DFT results

At the DFT (PBEsol) level, zinc-blende SiGe (space group F-43m) (remark: doubtful: it includes the strain energy of another functional's geometry) shows an energy per atom referenced to the Imm2 structure of 6.45 meV atom⁻¹.